Computed values

Calculations on the Ca0.6Al0.4O1.2–1L-MoTe2 interface with dielectric-dependent PBE0 (remark: a learned potential made the glass; this method failed its lab check) yield a theoretical insulator gap of 5.993 eV.